DFT results

TaSi in No. 62
functional: r2SCAN
density of states within about 0.2 eV of the Fermi level: 0.466 states/eV per atom

Hf2GaN in No. 194
functional: HSE06
density of states within about 0.2 eV of the Fermi level: 0.265 states/eV per atom
shear modulus (Hill average): 116.2 GPa
Young's modulus (Hill average): 284.3 GPa
elastic constant C11: 326.4 GPa
elastic constant C12: 86.97 GPa
elastic constant C13: 106.3 GPa

B2 titanium monoaluminide in No. 221
functional: r2SCAN+rVV10
density of states within about 0.2 eV of the Fermi level: 0.955 states/eV per atom
mean Fermi velocity: 3.155 10⁵ m/s

IrPdO4 in No. 65, +1.5% biaxial strain in the (001) plane
functional: LDA+SOC
density of states within about 0.2 eV of the Fermi level: 0.807 states/eV per atom
largest spin moment on one atom: 0.000 μB

RuPd5 in No. 189, -1.5% uniaxial strain along [11-20]
functional: r2SCAN+rVV10
remark: doubtful: the average over energy may be far from the value at the Fermi level itself, and can even change the other way
density of states within about 0.2 eV of the Fermi level: 1.790 states/eV per atom

HfWTi2C4 in No. 47
functional: optB88-vdW
density of states within about 0.2 eV of the Fermi level: 0.342 states/eV per atom

Y3Ru2Ni in No. 123, +1% biaxial strain in the (110) plane
functional: LDA
density of states within about 0.2 eV of the Fermi level: 0.423 states/eV per atom
energy relative to the unstrained cell: 2.058 meV/atom
mean in-plane stress, positive in tension: 1.798 GPa

HfSnSe2Te2 in No. 164, -3.6% uniaxial strain along [0001]
functional: r2SCAN
density of states within about 0.2 eV of the Fermi level: 0.137 states/eV per atom

Nb3IrNi2 in No. 123, on the lattice of Nb3IrPt2
functional: r2SCAN
density of states within about 0.2 eV of the Fermi level: 0.980 states/eV per atom

Mg5InSi in P4/mmm
functional: optB86b-vdW
remark: doubtful: the k-mesh, or the interpolation on it, may be too coarse
density of states within about 0.2 eV of the Fermi level: 0.341 states/eV per atom

ScHf5 in No. 189
functional: LDA
density of states within about 0.2 eV of the Fermi level: 0.696 states/eV per atom

V3Al in No. 123, -2.4% biaxial strain in the (100) plane
functional: r2SCAN
density of states within about 0.2 eV of the Fermi level: 0.765 states/eV per atom
mean Fermi velocity: 2.723 10⁵ m/s
energy relative to the unstrained cell: 13.96 meV/atom
mean in-plane stress, positive in tension: -6.632 GPa

NbRuIrMo in Pmmm, on the lattice of NbRuIrCo
functional: r2SCAN
density of states within about 0.2 eV of the Fermi level: 0.879 states/eV per atom
mean Fermi velocity: 6.093 10⁵ m/s
Drude plasma energy (mean over directions): 8.877 eV
resistivity times mean free path, ρλ (mean over directions): 4.529 10⁻¹⁶ Ω m²

ZrCu2Ni2Ga in No. 44, +1% biaxial strain in the (001) plane
functional: PBEsol
density of states within about 0.2 eV of the Fermi level: 0.706 states/eV per atom
energy relative to the unstrained cell: 1.522 meV/atom
mean in-plane stress, positive in tension: 1.877 GPa

LaNi2As2 in P-3m1
functional: r2SCAN
density of states within about 0.2 eV of the Fermi level: 0.678 states/eV per atom
Drude plasma energy (mean over directions): 3.998 eV
Drude plasma energy (in the basal plane): 4.034 eV
Drude plasma energy (along c): 3.925 eV
resistivity times mean free path, ρλ (mean over directions): 14.14 10⁻¹⁶ Ω m²
resistivity times mean free path, ρλ (in the basal plane): 13.64 10⁻¹⁶ Ω m²

B2 CoFe in No. 221, -2.4% biaxial strain in the (110) plane
functional: r2SCAN
density of states within about 0.2 eV of the Fermi level: 0.377 states/eV per atom
mean Fermi velocity: 6.182 10⁵ m/s
spin polarisation near the Fermi level: -32.00 %
largest spin moment on one atom: 3.062 μB
energy relative to the unstrained cell: 18.75 meV/atom
mean in-plane stress, positive in tension: -11.71 GPa
observed: unstrained CoFe (Pm-3m): ordered moment 2.9 μB (for Fe, ordered alloy, neutron diffraction and magnetometer)

CoAuIn in Imma
functional: BLYP
density of states within about 0.2 eV of the Fermi level: 1.092 states/eV per atom

CaAu2In in No. 123
functional: r2SCAN
density of states within about 0.2 eV of the Fermi level: 0.350 states/eV per atom
mean Fermi velocity: 9.275 10⁵ m/s
Drude plasma energy (mean over directions): 7.207 eV
Drude plasma energy (in the basal plane): 6.630 eV
Drude plasma energy (along c): 8.241 eV
resistivity times mean free path, ρλ (mean over directions): 10.69 10⁻¹⁶ Ω m²

L12 ZnPt3 in No. 221
functional: WC
remark: doubtful
density of states within about 0.2 eV of the Fermi level: 0.922 states/eV per atom
mean Fermi velocity: 3.986 10⁵ m/s

PtNiCu2 in P4/mmm
functional: LDA
density of states within about 0.2 eV of the Fermi level: 1.178 states/eV per atom

Ta2Al in No. 69
functional: LDA (VWN)
density of states within about 0.2 eV of the Fermi level: 0.702 states/eV per atom
mean Fermi velocity: 4.373 10⁵ m/s

ScPt5S in No. 123
functional: HSE03+SOC
density of states within about 0.2 eV of the Fermi level: 0.363 states/eV per atom

Ta2CB in P-3m1
functional: LDA
density of states within about 0.2 eV of the Fermi level: 0.528 states/eV per atom

Mg3SnS4 in No. 123
functional: PBEsol
density of states within about 0.2 eV of the Fermi level: 0.023 states/eV per atom

ScIr2Ga in No. 225
functional: MS-B86bl
density of states within about 0.2 eV of the Fermi level: 0.102 states/eV per atom

CsLiZnF6 in No. 149
functional: PBEsol
density of states within about 0.2 eV of the Fermi level: 1.167 states/eV per atom

Ti2InAl in No. 119
functional: PBEsol
density of states within about 0.2 eV of the Fermi level: 0.527 states/eV per atom
mean Fermi velocity: 2.536 10⁵ m/s
shear modulus (Hill average): 52.36 GPa
Young's modulus (Hill average): 135.9 GPa
elastic constant C11: 158.8 GPa
elastic constant C12: 137.3 GPa

CuO (copper monoxide) in No. 131, -2.4% uniaxial strain along [100], other dimensions held
functional: TM
density of states within about 0.2 eV of the Fermi level: 0.564 states/eV per atom
mean Fermi velocity: 2.954 10⁵ m/s
energy relative to the unstrained cell: 5.551 meV/atom
uniaxial stress, positive in tension: -5.614 GPa

rock-salt GaTe in Fm-3m
functional: r2SCAN+SOC
density of states within about 0.2 eV of the Fermi level: 0.396 states/eV per atom

AlB2-type hafnium diboride, -3% uniaxial strain along [11-20]
functional: rev-vdW-DF2
density of states within about 0.2 eV of the Fermi level: 0.092 states/eV per atom
energy relative to the unstrained cell: 16.70 meV/atom
uniaxial stress, positive in tension: -18.55 GPa

MgSc2Pd3 in No. 123
functional: LDA
density of states within about 0.2 eV of the Fermi level: 0.522 states/eV per atom

CoB in Pnma, +4.5% shear strain between [001] and [010]
functional: rVV10
density of states within about 0.2 eV of the Fermi level: 0.275 states/eV per atom
energy relative to the unstrained cell: 10.07 meV/atom
shear stress: 9.122 GPa